Computed values

Crystal  Space group  System  Method  Remark  Result
VNi  P4/mmm, no. 123  (110) slab, 10.6 Å film  PBEsol  -  electron work function 4.4 eV
Rh<sub>2</sub>AuIn  P4/mmm, no. 123  neutral gold-site vacancy, 32-atom cell, from the pure elements  PBEsol  -  defect formation energy 2.0 eV
MgLa<sub>2</sub>Sn<sub>8</sub>  Cmmm, no. 65  antimony-for-tin substitution (site 2 of 3), 1 in 24  PBEsol  -  substitutional energy -0.1 eV
WMo3S3Se5  Pm  -  GW (G₀W₀@r2SCAN)  -  computed widest band gap in the vicinity of the Fermi level 1.255 eV; computed energy gap between occupied and unoccupied states 1.255 eV
Rb<sub>2</sub>NiCl<sub>5</sub>  I4mm, no. 107  -  r2SCAN+rVV10  doubtful  electron effective mass m* 2.58 mₑ
NbMo<sub>2</sub>SSe<sub>5</sub>  -  neutral antisite sulfur on the selenium sublattice (site 2 of 5) in a sheet, 27-atom cell  r2SCAN  -  electron work function 5.6 eV
MoRh<sub>2</sub>Co  I4/mmm, no. 139  (100) slab, 5.6 Å film  r2SCAN  -  electron work function 4.7 eV
TaNbN  P21/m  -  r2SCAN  -  unit-cell parameter a 4.849 Å; lattice constant b 3.104 Å; cell length c 5.402 Å; crystallographic density D<sub>x</sub> 11.76 g/cm3; average nearest-neighbour interatomic distance 2.160 Å; conventional unit cell angle β 90.13 °
B<sub>4</sub>Te<sub>3</sub>SeS<sub>4</sub>  P1, no. 1  -  LDA  -  ΔH<sub>f</sub> -0.1 eV/atom
BaLa<sub>2</sub>PdO<sub>5</sub>  P4/mbm, no. 127  indium-for-palladium substitution, 1 in 4  r2SCAN  doubtful  computed widest band gap in the vicinity of the Fermi level 1.587 eV
Y2ScRh3  P4/mmm  (101) surface, 9.4 Å film  PBEsol  doubtful  density of states within about 0.2 eV of the Fermi energy 0.539 states/eV per atom
Cs<sub>2</sub>HgClBr<sub>3</sub>  Immm, no. 71  (100) slab, 13.6 Å film  BEEF-vdW  -  EA 4.3 eV
LaC<sub>8</sub>  P6/mmm, no. 191  (10-11) slab, 6.3 Å film  HSE06  -  computed E<sub>gap</sub> 0.0 eV
gamma''-FeN  -  -  PBEsol  -  computed E<sub>gap</sub> 0.0 eV
BiSbTe<sub>3</sub>  Pmn2<sub>1</sub>, no. 31  -  BEEF-vdW  -  computed widest band gap in the vicinity of the Fermi level 0.554 eV; computed energy gap between occupied and unoccupied states 0.554 eV
SrMg<sub>6</sub>In<sub>6</sub>  C2/m, no. 12  neutral magnesium-site vacancy (site 3 of 3), 26-atom cell, from the pure elements  r2SCAN+rVV10  doubtful  defect formation energy 0.7 eV
BaCa<sub>3</sub>Pd  I4mm, no. 107  cobalt-for-palladium substitution, 1 in 5  r2SCAN  -  substitutional energy 2.7 eV
La<sub>2</sub>Pd<sub>3</sub>Zn<sub>6</sub>  P-62m, no. 189  (10-10) slab, 6.6 Å film  HISS  -  density of states within about 0.2 eV of the Fermi energy 0.473 states/eV per atom
hP12-WB2  P63/mmc  Ni substituting for W, 1 in 16  r2SCAN  doubtful  substitutional energy 1.2 eV
BaHfAs<sub>2</sub>O<sub>8</sub>  P-3, no. 147  -  r2SCAN  -  unit-cell parameter a 5.278 Å; cell length c 7.686 Å
Pt<sub>4</sub>Se<sub>3</sub>S  Pm-3m, no. 221  -  HSE06  -  computed E<sub>gap</sub> 0.0 eV
Hf<sub>3</sub>Zr<sub>2</sub>C<sub>4</sub>N  R-3m, no. 166  sulfur-for-nitrogen substitution, 1 in 4  r2SCAN  -  density of states within about 0.4 eV of the Fermi energy 0.188 states/eV per atom
Mg<sub>2</sub>TiAu<sub>3</sub>  P4/mmm, no. 123  -  OFR2  -  computed E<sub>gap</sub> 0.0 eV
TiMo<sub>5</sub>Ge<sub>2</sub>  P-4m2, no. 115  neutral molybdenum-site vacancy (next to 4 Ge, 8 Mo and 2 Ti), 32-atom cell, from the pure elements  PET-OMat-S (machine-learned potential)  -  defect formation energy 2.1 eV